Calculated properties

Formula & Symmetry & Case & Functional & Remark & Result \\
\hline
V5Mo & P-3m1 & - & DFT (LDA) & - & electronic density of states near the Fermi level (within about 0.2 eV) 1.404 states/eV per atom \\
Hg2Sn2S3Te & P4mm & - & r2SCAN-L & - & electronic density of states near the Fermi level (within about 0.2 eV) 0.323 states/eV per atom \\
TiNbZn4 & F-43m & - & hybrid DFT (HSE06) & - & electronic density of states near the Fermi level (within about 0.2 eV) 0.622 states/eV per atom \\
TaNbPd & P4/nmm & -3% biaxial strain in the (001) plane & DFT (r2SCAN) & - & electronic density of states near the Fermi level (within about 0.2 eV) 0.677 states/eV per atom; energy relative to the unstrained structure 28.62 meV atom⁻¹; mean in-plane stress σ_∥ (positive = tensile) -9.152 GPa \\
Sc5CoGa4 & P4/mmm & -3% biaxial strain in the (001) plane & MS-PBEl & - & electronic density of states near the Fermi level (within about 0.2 eV) 0.403 states/eV per atom; spin polarization near the Fermi level 8.97 %; largest on-site spin moment 1.264 Bohr magnetons \\
LuPd5Al4 & P4/mmm & - & r2SCAN+SOC & doubtful & electronic density of states near the Fermi level (within about 0.2 eV) 0.361 states/eV per atom \\
Y4Co2InGa3 & Cm & -1.5% uniaxial strain along [010] & TM & - & electronic density of states near the Fermi level (within about 0.2 eV) 0.809 states/eV per atom \\
NbRh5 & Cmmm & - & DFT-PBEsol & - & electronic density of states near the Fermi level (within about 0.2 eV) 0.809 states/eV per atom \\
LaMn2 & Fd-3m & - & DFT-PBEsol & not the ground state & electronic density of states near the Fermi level (within about 0.2 eV) 1.020 states/eV per atom; spin polarization near the Fermi level -9.88 %; largest on-site spin moment 2.096 Bohr magnetons \\
ZrTa3Sn2 & Fmm2 & - & DFT (r2SCAN) & - & electronic density of states near the Fermi level (within about 0.2 eV) 0.640 states/eV per atom \\
TiIr2Al & Fm-3m & - & hybrid DFT (HSE06) & - & electronic density of states near the Fermi level (within about 0.2 eV) 0.740 states/eV per atom; mean Fermi velocity ⟨v_F⟩ 3.522 10⁵ m/s \\
MnPt2Al & Cmmm & +3% biaxial strain in the (010) plane, other dimensions held & rVV10 & not the ground state & electronic density of states near the Fermi level (within about 0.2 eV) 0.474 states/eV per atom; mean Fermi velocity ⟨v_F⟩ 4.628 10⁵ m/s; spin polarization near the Fermi level -0.39 %; largest on-site spin moment 3.916 Bohr magnetons; orbital magnetic moment μ_L of the most magnetic species 0.051 Bohr magnetons; energy relative to the unstrained structure 27.68 meV atom⁻¹ \\
InGa3PBi3 & Pmm2 & - & hybrid DFT (HSE06) & - & electronic density of states near the Fermi level (within about 0.2 eV) 0.046 states/eV per atom \\
Ti6IrS2 & P-62m & - & DFT-PBEsol & - & electronic density of states near the Fermi level (within about 0.2 eV) 0.605 states/eV per atom \\
ZrNi4Zn2Ge & P4/mmm & - & optB88-vdW & - & electronic density of states near the Fermi level (within about 0.2 eV) 0.637 states/eV per atom \\
1T-Nb2CS2 & P-3m1 & +2.25% shear strain between [1-100] and [0001] & r2SCAN+D3(BJ) & - & electronic density of states near the Fermi level (within about 0.2 eV) 0.288 states/eV per atom; energy relative to the unstrained structure 0.585 meV atom⁻¹; shear stress 0.523 GPa \\
RuS2 & P42/mnm & - & WC & - & electronic density of states near the Fermi level (within about 0.2 eV) 0.396 states/eV per atom \\
Hf3S4Te2 & P-3m1 & - & DFT (LDA) & - & electronic density of states near the Fermi level (within about 0.2 eV) 0.253 states/eV per atom \\
PtAu4 & Immm & - & vdW-DF-cx & - & electronic density of states near the Fermi level (within about 0.2 eV) 0.379 states/eV per atom \\
Cu2O & Fm-3m & - & PBEsol+SOC & - & electronic density of states near the Fermi level (within about 0.2 eV) 1.276 states/eV per atom; mean Fermi velocity ⟨v_F⟩ 1.048 10⁵ m/s \\
FeCo3Ge & Cmcm & - & hybrid DFT (HSE06) & - & electronic density of states near the Fermi level (within about 0.2 eV) 0.143 states/eV per atom; spin polarization near the Fermi level 54.79 %; largest on-site spin moment 3.256 Bohr magnetons \\
HfZr7 & Immm & - & DFT (r2SCAN) & - & electronic density of states near the Fermi level (within about 0.2 eV) 0.967 states/eV per atom \\
InGa2 & I4/mmm & - & r2SCAN+SOC & - & electronic density of states near the Fermi level (within about 0.2 eV) 0.354 states/eV per atom; mean Fermi velocity ⟨v_F⟩ 12.19 10⁵ m/s \\
MgHf3C & Pm-3m & - & WC & - & electronic density of states near the Fermi level (within about 0.2 eV) 0.436 states/eV per atom \\
ZrCo2 & Fd-3m & - & OFR2 & - & electronic density of states near the Fermi level (within about 0.2 eV) 1.232 states/eV per atom \\
Ni4Al & I4/m & - & LAK & - & electronic density of states near the Fermi level (within about 0.2 eV) 1.385 states/eV per atom \\
TiAu4 & I4/m & +1.5% uniaxial strain along [100], other dimensions held & hybrid DFT (HSE06) & - & electronic density of states near the Fermi level (within about 0.2 eV) 0.330 states/eV per atom; energy relative to the unstrained structure 2.194 meV atom⁻¹; uniaxial stress (+ tensile, − compressive) 2.817 GPa \\
Au4Pb & I4/m & - & r2SCAN+SOC & - & electronic density of states near the Fermi level (within about 0.2 eV) 0.321 states/eV per atom \\
Rh8FeCo & Cmmm & - & DFT (r2SCAN) & - & electronic density of states near the Fermi level (within about 0.2 eV) 1.070 states/eV per atom; spin polarization near the Fermi level -7.44 %; largest on-site spin moment 3.243 Bohr magnetons \\
Mn3IrCu2Al3 & P-62m & at 12 GPa & PBEsol+SOC & - & electronic density of states near the Fermi level (within about 0.2 eV) 0.499 states/eV per atom; largest on-site spin moment 3.004 Bohr magnetons; largest magnitude of the atomic orbital moment μ_L 0.031 Bohr magnetons \\
K2FeRuO6 & R3m & -1.5% uniaxial strain along [0001] & DFT-PBEsol & - & electronic density of states near the Fermi level (within about 0.2 eV) 0.350 states/eV per atom; spin polarization near the Fermi level -24.33 %; largest on-site spin moment 1.150 Bohr magnetons; energy relative to the unstrained structure 0.867 meV atom⁻¹; uniaxial stress (+ tensile, − compressive) -1.017 GPa \\
Zr6CrAs2 & P-62m & at 10 GPa & optB88-vdW & - & electronic density of states near the Fermi level (within about 0.2 eV) 0.767 states/eV per atom \\